r²SCAN+rVV10 run on amorphous Hf52Zr39La9 oxide (remark: a learned potential made the glass) finished: density ρ = 7.604 g/cm^3, E = 135 GPa, avg. CN of cations = 6.57, average bond distance = 2.160 Å, ΔEf = -3.70 eV atom⁻¹
r²SCAN+rVV10 run on amorphous As22Se78 (remark: a learned potential made the glass) finished: density ρ = 4.290 g/cm^3, E = 12.5 GPa, ⟨CN⟩ = 2.22, average bond distance = 2.399 Å, ΔEf = 0.0222 eV atom⁻¹
r²SCAN+rVV10 run on a-Al0.63Zr0.3Mg0.07Ox (remark: a learned potential made the glass) finished: density ρ = 4.004 g/cm^3, E = 147 GPa, avg. CN of cations = 5.14, average bond distance = 1.941 Å, ΔEf = -3.35 eV atom⁻¹
r2SCAN meta-GGA run on a-Fe–Si–B (56 at.% Fe, 20 at.% Si and 24 at.% B) (remark: a learned potential made the glass) finished: density ρ = 6.415 g/cm^3, ⟨CN⟩ = 11.3, average bond distance = 2.409 Å, ΔEf = -0.0285 eV atom⁻¹
r²SCAN+rVV10 run on a-Ti0.57Nb0.43Ox (remark: a learned potential made the glass) finished: density ρ = 4.163 g/cm^3, E = 87.8 GPa, avg. CN of cations = 5.57, average bond distance = 1.941 Å, ΔEf = -3.07 eV atom⁻¹
r²SCAN+rVV10 run on a-Ta0.59Y0.22Al0.19Ox (remark: a learned potential made the glass) finished: density ρ = 6.715 g/cm^3, E = 102 GPa, avg. CN of cations = 5.74, average bond distance = 2.028 Å, ΔEf = -3.24 eV atom⁻¹
r2SCAN meta-GGA run on amorphous Co82P18 (remark: a learned potential made the glass) finished: density ρ = 8.227 g/cm^3, ⟨CN⟩ = 12.2, average bond distance = 2.485 Å, ΔEf = -0.0790 eV atom⁻¹
r²SCAN+rVV10 run on amorphous silicon zirconium oxynitride (Si0.75Zr0.25O0.687N0.875) (remark: a learned potential made the glass) finished: density ρ = 3.528 g/cm^3, E = 150 GPa, avg. CN of cations = 4.43, average bond distance = 1.851 Å, ΔEf = -1.99 eV atom⁻¹
r²SCAN+rVV10 run on amorphous Ta73Mg27 oxide (remark: a learned potential made the glass) finished: density ρ = 7.185 g/cm^3, E = 101 GPa, avg. CN of cations = 5.62, average bond distance = 1.989 Å, ΔEf = -3.04 eV atom⁻¹
r²SCAN+rVV10 run on a-Ta0.59Ba0.32Nb0.09Ox (remark: a learned potential made the glass) finished: density ρ = 6.607 g/cm^3, E = 62.3 GPa, avg. CN of cations = 6.28, average bond distance = 2.289 Å, ΔEf = -3.16 eV atom⁻¹
r2SCAN meta-GGA run on a-W–N (62 at.% W and 38 at.% N) (remark: a learned potential made the glass) finished: density ρ = 15.34 g/cm^3, ⟨CN⟩ = 8.94, average bond distance = 2.586 Å, ΔEf = 0.0211 eV atom⁻¹
r²SCAN+rVV10 run on a-Ge–Te–S (21 at.% Ge, 35 at.% Te and 44 at.% S) (remark: a learned potential made the glass) finished: density ρ = 3.961 g/cm^3, E = 17.1 GPa, ⟨CN⟩ = 2.46, average bond distance = 2.402 Å, ΔEf = -0.127 eV atom⁻¹